r²SCAN gives the strontium iridium aluminum silicide Sr2Ir2AlSi (space group P4mm, No. 99) ((001) in-plane biaxial strain of -3%) a theoretical band gap of 0.00 eV.
HSE06 gives AlGa2N2P (space group Cm, No. 8) a theoretical band gap of 1.04 eV.